formula & symmetry & theory & resistivity × MFP, worst axis [×10⁻¹⁶ Ω m²] & degree of spin polarization of the current [%] \\
\hline
Cr$_3$PdTe$_8$ & R-3m, No. 166 & r²SCAN+rVV10 & 52.5 & 0.0 \\
Sc2In & P63/mmc & r²SCAN & 26.6 & 46 \\